With r2SCAN, for its lowest face, we obtain for Y5Ge3C in P63/mcm a surface energy of 1.07 J/m² and a work function of 2.48 eV. Calculations on Ti2NbC2 in C2/m with r2SCAN, for its lowest face yield a surface energy of 1.93 J/m² and a work function of 3.91 eV. Calculations on La3PtSi3 in Imm2 with r2SCAN+rVV10, for its lowest face yield a surface energy of 0.77 J/m² and a work function of 2.50 eV. Calculations on GeS (germanium(II) sulfide) in Cmcm with r2SCAN+D4, for its lowest face yield a surface energy of 0.11 J/m² and an ionisation energy of the face of 5.10 eV.